{"formula": "the gas-phase dissociative electron attachment e⁻ + LaCl2(NMe2) → LaCl(NMe2)⁻ + Cl", "xc": "PBE0-D3(BJ)//ωB97X-D3(BJ)", "remark": "not checked against measurements", "thermochemical threshold energy at 0 K [eV]": 4.56}